Simulation summary

* post-perovskite magnesium metagermanate, Cu on the Ge site, 1 in 6: DFT (r2SCAN) total spin moment m_s of the cell 1 Bohr magnetons, largest single-site spin moment (m_max) 0.541 Bohr magnetons
* MoPt5(10-10) slab in No. 189, 8.3 Å film: hybrid DFT (HSE06) E_vac − E_F 5.4 eV
* Pd2Ni in I4/mmm, (100) surface, 6.8 Å film: DFT-LDA (remark: doubtful: it includes the strain energy of another functional's geometry) E_surf 2.3 J m-2
* ScHfPt4In2 in No. 187, neutral Hf vacancy, 32-atom cell: hybrid DFT (HSE06) DOS near E_F (about ±0.4 eV) 0.426 states/eV per atom
* Pb5SnSe6 in No. 38, nanosheet, 2 layers: rev-vdW-DF2 (remark: doubtful) hole effective mass (harmonic mean over directions) 0.228 m_e
* La6Co2N(010) slab in No. 12, 3.8 Å film: hybrid DFT (HSE06) (remark: doubtful: it includes the strain energy of another functional's geometry) E_surf 0.7 J m-2
* Sc5Ga2N7(001) slab in No. 12, 13.7 Å film: hybrid DFT (HSE06) ionization potential (IP) 4.1 eV
* Ga6Se5S in Cm, sheet, 1 layer: HISS (remark: doubtful) electron affinity 3.4 eV
* TiNbV in No. 129: PET-OMat-S (machine-learned potential) (remark: without LO-TO splitting) highest optical phonon frequency at Γ 256 1/cm
* zinc sulfide (ZnS) in No. 8, Si on the S site (site 4 of 5), 1 in 20: DFT (PBEsol) (remark: doubtful) total spin moment m_s of the cell 0.222 Bohr magnetons, largest single-site spin moment (m_max) 0.050 Bohr magnetons
* La4Ti3O12 in R-3, Au substituting for Ti (site 1 of 2), 1 in 6: hybrid DFT (HSE06) substitution energy E_sub 11.8 eV
* Au5Ag(10-10) slab in No. 189, 4.3 Å film: DFT (PBEsol) DOS near E_F (about ±0.2 eV) 0.254 states/eV per atom